With r2SCAN meta-GGA, we obtain for Ni3N [P6322] a real part ε_1 of the complex permittivity for 633 nm light of -1.1 and an imaginary part of the relative permittivity at 633 nm of 22.